RbBaNbO4 in P212121; G₀W₀@r2SCAN; calculated excess of the least direct gap over the band gap by G0W0, before the exciton 0.00 eV
Zr₂Ge₃ in Pmmn; r²SCAN; energy of formation -0.72 eV per atom
FeCuC in P3m1; r²SCAN; energy of formation 0.12 eV per atom
FePd7Be8 in Pm-3m; r²SCAN; net moment 0.00 μB per atom
MoNaKO₄ (0 1 0) in Pnma; r²SCAN; surface energy 0.33 J/m²
Mo₃VMgN₆ (11-24) in P-6c2; r²SCAN; surface energy 2.34 J/m²
SrGdCoMnO6 in P1; r2SCAN+U; density 6.75 g/cm³; energy above competing phases 37 meV/atom
ZrBi₂O₅ in P2₁/c; r2SCAN+rVV10; density 8.22 g/cm³; energy above competing phases 19 meV/atom; cohesive energy 5.41 eV/atom
GdTa3O9 in P21/m; r²SCAN; energy of formation -3.29 eV per atom
Ni₃V₅Hf₂ in P2/m; r²SCAN; net moment 0.12 μB per atom
Al₅AuSi₄ in P-4m2; r²SCAN; energy of formation 0.03 eV per atom
Ti2TcO6 in Pnnm; r²SCAN; shear modulus 106 GPa; Young's modulus 278 GPa
GaLuO in P-3; r²SCAN; volume 15.8 Å³ per atom
Al₃MnGe in Pmm2; r²SCAN; energy of formation -0.09 eV per atom
VTa₇Zn₄Mg₄Li₄N₂₀ in P1; HSE; volume 12.7 Å³ per atom
TiGaSc₂O₆ in R3; r2SCAN+U (remark: the magnetic order is undecided); net moment 0.10 μB per atom
NiLi₂N in P-3m1; r²SCAN; energy of formation -0.41 eV per atom
Ti₂OSe₂ in I4/mmm; r2SCAN+rVV10; volume 19.2 Å³ per atom
YIrB in P212121; r²SCAN; net moment 0.00 μB per atom
SnMgSm₂O₆ in P2₁/c; r²SCAN; density 7.25 g/cm³; energy above competing phases 7 meV/atom
NbLaBaO₅ in P6₃/mmc; r²SCAN; volume 17.0 Å³ per atom
ordered Hg₀.₂₅Zn₀.₇₅Se₀.₇₅S₀.₂₅ in Cm, light: lamp, lifetime: 1, gap: HSE06, bands: semilocal; HSE06, with r2SCAN's spin-orbit correction; calculated band gap in the cell 1.72 eV
ZnScPS (01-13) in P3m1; r2SCAN+rVV10; surface energy 0.85 J/m²
CaAuAs in P63/mmc; r²SCAN; density 7.72 g/cm³; energy above competing phases -122 meV/atom; cohesive energy 3.78 eV/atom; states at Fermi level 0.03 per eV per atom